Calculated properties

| formula | symmetry | functional | d_min(Na–first shell) [Å] | longest Na bond length in the first coordination shell [Å] |
|---|---|---|---|---|
| FeNaO2 | #12 | DFT-PBE | 2.386 | 2.401 |
| Bi2Na3 | #15 | DFT-PBEsol | 3.238 | 4.017 |
| KNaH2Te2 | Pm | DFT-PBE | 3.216 | 3.877 |